1. amorphous ternary oxide containing indium and gallium in a mole ratio of 1 to 5, O atom (neighbours Ga at 1.84 Å (which has 5 O), Ga at 1.98 Å (5 O), In at 2.07 Å (6 O)), defect-free, melt-quenched sample 1, broadened by 1 eV, energy scale aligned to the experimental peak of ZnO: r²SCAN with a full core hole (remark: such values missed their lab check; a learned potential made the glass) onset of the O K-edge absorption (where the cross-section reaches 0.25 Mb) 532.12 eV, centroid of the O K-edge absorption (over 528 to 548 eV) 538.86 eV, peak energy of the O K-edge absorption (1st of 4 peaks) 533.9 eV, peak energy of the O K-edge absorption (2nd of 4 peaks) 536.0 eV, peak energy of the O K-edge absorption (3rd of 4 peaks) 540.4 eV, peak energy of the O K-edge absorption (4th of 4 peaks) 541.9 eV
2. SiC [P63mc], O on C's site at the Si core of the Frank partial of vacancy type, 4H polytype, Burgers vector 1/4[0001], line along ⟨11-20⟩, fault plane (0001), lowest core structure found, one defect per 12.3 Å of line: r2SCAN (remark: this method missed its lab check in Si) binding energy to the dislocation (positive if they attract, Fermi level 0.57 eV above the valence band) 0.81 eV, binding energy to the dislocation (positive if they attract, Fermi level 1.74 eV above the valence band) 2.62 eV
3. P substituting for Se beside an empty Se site in the other Se sublayer of an unsupported 2H-WSe2 monolayer: HSE06 (remark: a charge is only barely stable; such values missed their lab check) transition level above valence band (+1/0) 0.10 eV, transition level below conduction band (+1/0) 1.97 eV, transition level relative to the vacuum level (+1/0) -5.37 eV
4. clean NiSi(010) slab (Miller indices referred to the Pnma cell with b shortest), O atom (bonded to C, and to Si of the surface) of intact adsorbed HCHO, surface coverage 0.89 nm⁻²: RPBE ΔSCF on r²SCAN+rVV10 geometries (remark: not checked against measurements; the thin slab distorts; the surface is metastable, as it has a lower form) core-level O 1s binding-energy shift (relative to O bonded to C in gaseous HCHO, after adding the adsorbate-free surface's work function) -3.85 eV
5. bare Ir(111), band of the rock of CH3 bonded to Si (mixed with the antisymmetric Si-C stretch of CH3 bonded to Si; the 2nd highest in wavenumber of 3 such; 2 modes per cell) at the reacting site after the step SiHMe3 → SiMe3* + H*, 1.0 nm² cell: rev-vdW-DF2 (remark: not checked against measurements; the product may have lower forms) infrared intensity (per cell, field normal to the surface) 0.0 km/mol
6. amorphous Ga2O3, O atom (bonded to 3 Ga; 2.51 Å from the defect) at an O vacancy with one H 3.0 Å away (charge -1; as H on metal; the missing O was bonded to 3 Ga; the metals nearest to the vacant site are Ga at 1.0 Å, Ga at 1.8 Å, Ga at 2.5 Å, Ga at 3.0 Å and Ga at 3.2 Å): HSE06 on r²SCAN geometries (remark: such values missed their lab check; a learned potential made the glass; metals trap two of the electrons; includes a lasting rearrangement of the glass) quadrupole coupling C_Q of ¹⁷O 6.40 MHz
7. amorphous SiO2 slab terminated with OH at an areal density of 4.1 nm⁻², etch step (*O)SiF3 + Cl2(g) → *OCl + SiClF3(g) (Cl2 breaking the last Si-O back bond; once the site has reacted with 2 HF), at the Si atom initially coordinated to three F at 1.56, 1.57 and 1.57 Å and one O at 1.60 Å, breaking the 1.60 Å bond, 1.45 nm² supercell: HSE06-D3(BJ)//r²SCAN+rVV10 with a CCSD(T) cluster correction (remark: not checked against measurements; one patch of a glass that a learned potential made; one site of one small amorphous model; the surface is metastable, as it has a lower form) adsorption energy before reaction (negative if bound) -0.25 eV, reaction energy (from the separated reactants to the separated products) 1.59 eV, reaction energy (from the separated reactants to the adsorbed products, before desorption) 1.39 eV, desorption energy of the gaseous product 0.20 eV
8. Al3Hf [I4/mmm], free-standing 1.99 nm thick (001) film, D022 structure, 9 atomic layers, both faces Al-terminated, 300 K, current along [010]: PBEsol on rescaled r²SCAN geometries (remark: not checked against measurements) ballistic conductance per width (Fermi level shifted by -0.2 eV) 10.2 G₀/nm, ballistic conductance per width (Fermi level shifted by -0.1 eV) 9.96 G₀/nm, ballistic conductance per width (Fermi level shifted by +0.1 eV) 10.4 G₀/nm, ballistic conductance per width (Fermi level shifted by +0.2 eV) 10.7 G₀/nm
9. SnO2(110) (rutile, clean surface), C atom (in C9H17HfN2; bonded to H, 2 C and Hf; one of 5 alike) of reacted HfCp(NMe2)3 (split into C9H17HfN2 (on O) and C2H6N (on Sn)), surface coverage 0.78 nm⁻²: HSE06 ΔSCF on r²SCAN+rVV10 geometries (remark: its lab check passed, but had no case like this; other products may be lower) core-level C 1s binding energy (from the vacuum level of the adsorbate-free surface, calibrated to one measured line) 290.85 eV
10. 2×2-reconstructed AlN(0001) with N adatoms and H termination outside the reaction site, reaction OH* + H* → H2O(g) (recombinative desorption) at an adatom and the nearest rest atom (N-H and Al-OH), in-plane supercell area 1.00 nm²: rev-vdW-DF2//r²SCAN+rVV10 (remark: r2SCAN+rVV10 missed its lab check on barriers; other bonds change too; the saddle may be that of another motion) reverse barrier (from the adsorbed products) 1.09 eV, overall barrier (largest rise from any state to a later one, desorption included) 4.06 eV
11. hydrogen at the Σ9 (114)[1-10] symmetric tilt grain boundary in fcc copper, 1.08 nm² per solute atom: PBEsol (remark: only its sign in r2SCAN was checked against measurements) Rice-Wang change in the work of separation per solute atom (negative if embrittling) (solute at its most stable site on either fracture surface) -0.56 eV
12. Mo(110) with a (2×1) half-layer of O in threefold hollows, band of the symmetric Si-C stretch of CH3 bonded to Si (one mode per cell) at the reacting site after the step SiMe3(NMe2) → SiMe3* + NMe2*, 1.1 nm² per periodic cell: rev-vdW-DF2 (remark: the product may have lower forms) mean length of the stretching bonds 1.872 Å
13. dication [Co(C6H18N4)(H2O)2]²⁺ in water, octahedral, quartet, ligand bound by 4 amine N; ligand, in any protonation state: triethylenetetramine: ωB97M-V/SMD//B3LYP-D4 with no outer waters HOMO energy -9.016 eV, LUMO energy (may be a diffuse state) 0.659 eV, continuum solvation energy -768.2 kJ/mol, dipole moment (about the center of mass) 3.02 D
14. exchange reaction GeH4(g) + Al(C2H5)3(g) → GeH3CH2CH3(g) + AlH(C2H5)2(g): transition-state theory with Eckart tunneling on r²SCAN-D4//ωB97X-D3(BJ) (remark: not checked against measurements) log10 of the rate constant in cm³ molecule⁻¹ s⁻¹ (100 °C, high-pressure limit) -28.0, log10 of the rate constant in cm³ molecule⁻¹ s⁻¹ (200 °C, high-pressure limit) -25.0, log10 of the rate constant in cm³ molecule⁻¹ s⁻¹ (300 °C, high-pressure limit) -23.1, log10 of the rate constant in cm³ molecule⁻¹ s⁻¹ (400 °C, high-pressure limit) -21.7
15. amorphous La2Si2O7, reaction Si-O + NH3 → Si-NH2 + H-O of one molecule with one Si-O bond, at one 1.62 Å bond picked for a low transition state, with the attacked Si bonded to 4 O, and the leaving O to 1 Si and 2 La at angles of 85° and 125° to the bond: r²SCAN+rVV10 (remark: this method missed its lab check on reaction energies; a learned potential made the glass; other bonds change too; the search is unsure in glasses with a metal) reaction energy (from the free gas and the empty glass, negative if favourable) -0.15 eV
16. gaseous AlCl2(iPr-amd)⁺, doublet, cation of: dichloro(N,N'-diisopropylacetamidinato)aluminium: ωB97X-D3(BJ) Hirshfeld charge on the Al atom 0.48 e, Hirshfeld charge on each Cl atom -0.17 e, Hirshfeld charge on the N,N'-diisopropylacetamidinato ligand 0.86 e, Hirshfeld spin population on the Al atom 0.02, Hirshfeld spin population on each Cl atom 0.01, Hirshfeld spin population on the N,N'-diisopropylacetamidinato ligand 0.97